compound, space group, case, theory, remark, result
γ-SeO2, -, -, the Bethe-Salpeter equation (on r²SCAN's bands), -, BSE-calculated electron–hole binding energy of the lowest-lying spin-singlet exciton 1.278 eV; exciton singlet–triplet splitting 473.3 meV; first bright exciton's oscillator strength in its most strongly absorbed polarisation 7.0 per nm³; total oscillator strength f_tot of the first bright exciton 2.33 per nm³; E(first non-dark singlet) − E(S_1) 0.000 meV; energy offset ΔE of the lowest optically bright exciton from the lowest singlet state 0.000 meV
MnFe4Ga, P-1, (11-1) surface, r²SCAN, -, specific surface energy 2.13 J/m²
CdZnGe2P4, I-4, -, "PBEsol, with HSE06's band energies", -, percentage of hole resistivity due to acoustic phonon scattering (rounded to the nearest 5%) 15 %; hole transport relaxation time τ_h 80 fs; hole mobility parallel to the c axis of a uniaxial crystal 340 cm²/(V s); hole mobility along the highest-mobility axis (full matrix elements) 340 cm²/(V s); thermopower magnitude at a hole density of 10¹⁸ cm⁻³ from the same model 410 uV/K; hole density-of-states effective mass (HSE06 bands) 0.62 m_e
Hf6C5, C2/m, -, r²SCAN, -, shear modulus G 166 GPa; Young's modulus 394 GPa
CrB2, R-3m, "double counting: fixed, bands: r2scan, kelvin: 600", "r²SCAN+DMFT at 600 K with a fixed double counting, paramagnetic, with an assumed rate for phonons", with mostly assumed scattering, DMFT resistivity at 600 K 36 μΩ-cm; DFT+DMFT thermopower S(600 K) -6.9 uV/K
Cu, Fm-3m, -, "Meep, on r²SCAN", -, extinction ratio of the wire grid at 365 nm 18.3 dB; WGP transmission T (λ = 365 nm) 63 %
Ba3LaAu4, P4/mmm, (110) surface, r²SCAN, -, specific surface energy 0.55 J/m²
Ta5Ge2As, I4/mcm, -, r²SCAN+rVV10, -, atomic volume 16.3 Å³ per atom
Fe5SiB2, I4/mcm, -, r²SCAN, -, shear modulus G 126 GPa; Young's modulus 314 GPa
Mg2CdS3, Fdd2, -, r²SCAN+rVV10, -, min. optical phonon freq. (Γ point) 42 cm^-1; highest zone-centre phonon wavenumber with the longitudinal-optical (LO) correction 412 cm^-1
YRhGe2, Immm, (105) surface, r²SCAN, -, specific surface energy 1.19 J/m²
Aurivillius-phase Bi2W2O9, Pbcn, -, r²SCAN, -, magnetization M 0.00 Bohr magnetons per atom
Ti3SnO8, P2/m, -, r²SCANh, -, atomic volume 10.7 Å³ per atom
CuCd2InSe4, I-42m, -, r²SCAN+rVV10, -, bulk modulus B_0 59 GPa
K2TeS2, Cmc21, -, r²SCAN, -, r2SCAN-calculated ε_inf 5.71
Sc4S3, R-3m, spin-orbit: if heavy, linear response in r²SCAN, -, λ_e-ph 0.37